DFT results

When RhVTa (Amm2) is calculated with r2SCAN, the absorption cross section per particle volume (C_abs/V) for a small sphere immersed in water, 400 to 700 nm is 9.7 μm²/μm³ and the absorption cross section per particle volume (C_abs/V) for a small sphere immersed in water, 700 to 1350 nm is 3.4 μm²/μm³.
We ran r2SCAN on LiBa2Cu3Sb4 (P-4m2) and found that its absorption cross section per particle volume (C_abs/V) for a small sphere immersed in water, 400 to 700 nm is 13 μm²/μm³ and its absorption cross section per particle volume (C_abs/V) for a small sphere immersed in water, 700 to 1350 nm is 12 μm²/μm³.
We ran r2SCAN on Ta2TiGe2 (P4/mbm) and found that its absorption cross section per particle volume (C_abs/V) for a small sphere immersed in water, 400 to 700 nm is 14 μm²/μm³ and its absorption cross section per particle volume (C_abs/V) for a small sphere immersed in water, 700 to 1350 nm is 4.3 μm²/μm³.
We ran r2SCAN on PtSbAs (P21/c) and found that its absorption cross section per particle volume (C_abs/V) for a small sphere immersed in water, 400 to 700 nm is 7.8 μm²/μm³ and its absorption cross section per particle volume (C_abs/V) for a small sphere immersed in water, 700 to 1350 nm is 2.1 μm²/μm³.
We ran r2SCAN on Al5Y6Li (Cmmm) and found that its absorption cross section per particle volume (C_abs/V) for a small sphere immersed in water, 400 to 700 nm is 14 μm²/μm³ and its absorption cross section per particle volume (C_abs/V) for a small sphere immersed in water, 700 to 1350 nm is 3.1 μm²/μm³.
We ran r2SCAN on Ga2Ag4Ca (R-3m) and found that its absorption cross section per particle volume (C_abs/V) for a small sphere immersed in water, 400 to 700 nm is 36 μm²/μm³ and its absorption cross section per particle volume (C_abs/V) for a small sphere immersed in water, 700 to 1350 nm is 2.4 μm²/μm³.
When Rh2Mg3Sr2 (C2/m) is calculated with r2SCAN, the absorption cross section per particle volume (C_abs/V) for a small sphere immersed in water, 400 to 700 nm is 26 μm²/μm³ and the absorption cross section per particle volume (C_abs/V) for a small sphere immersed in water, 700 to 1350 nm is 7.1 μm²/μm³.
When SnPd8 (I4/mmm) is calculated with r2SCAN, the absorption cross section per particle volume (C_abs/V) for a small sphere immersed in water, 400 to 700 nm is 19 μm²/μm³ and the absorption cross section per particle volume (C_abs/V) for a small sphere immersed in water, 700 to 1350 nm is 3.9 μm²/μm³.
When Al4Sr3Si2 (C2/m) is calculated with r2SCAN, the absorption cross section per particle volume (C_abs/V) for a small sphere immersed in water, 400 to 700 nm is 12 μm²/μm³ and the absorption cross section per particle volume (C_abs/V) for a small sphere immersed in water, 700 to 1350 nm is 6.3 μm²/μm³.
We ran r2SCAN on AuFe2V2 (P4/mbm) and found that its absorption cross section per particle volume (C_abs/V) for a small sphere immersed in water, 400 to 700 nm is 12 μm²/μm³ and its absorption cross section per particle volume (C_abs/V) for a small sphere immersed in water, 700 to 1350 nm is 4.1 μm²/μm³.
When Pt9Cu2Ag (P4/mmm) is calculated with r2SCAN, the absorption cross section per particle volume (C_abs/V) for a small sphere immersed in water, 400 to 700 nm is 14 μm²/μm³ and the absorption cross section per particle volume (C_abs/V) for a small sphere immersed in water, 700 to 1350 nm is 2.3 μm²/μm³.
We ran r2SCAN on Sn4IrRhSr2 (Amm2) and found that its absorption cross section per particle volume (C_abs/V) for a small sphere immersed in water, 400 to 700 nm is 19 μm²/μm³ and its absorption cross section per particle volume (C_abs/V) for a small sphere immersed in water, 700 to 1350 nm is 8.4 μm²/μm³.
When Pt4Pd4Nb (I4/mmm) is calculated with r2SCAN, the absorption cross section per particle volume (C_abs/V) for a small sphere immersed in water, 400 to 700 nm is 8.9 μm²/μm³ and the absorption cross section per particle volume (C_abs/V) for a small sphere immersed in water, 700 to 1350 nm is 3.4 μm²/μm³.
We ran r2SCAN on Y3Rh2PtZn3 (P-62m) and found that its absorption cross section per particle volume (C_abs/V) for a small sphere immersed in water, 400 to 700 nm is 17 μm²/μm³ and its absorption cross section per particle volume (C_abs/V) for a small sphere immersed in water, 700 to 1350 nm is 4.7 μm²/μm³.
When Pt6Ca2SiB (R-3m) is calculated with r2SCAN, the absorption cross section per particle volume (C_abs/V) for a small sphere immersed in water, 400 to 700 nm is 17 μm²/μm³ and the absorption cross section per particle volume (C_abs/V) for a small sphere immersed in water, 700 to 1350 nm is 5.0 μm²/μm³.
We ran r2SCAN on YbSe2 (P4/nmm) and found that its absorption cross section per particle volume (C_abs/V) for a small sphere immersed in water, 400 to 700 nm is 38 μm²/μm³ and its absorption cross section per particle volume (C_abs/V) for a small sphere immersed in water, 700 to 1350 nm is 3.6 μm²/μm³.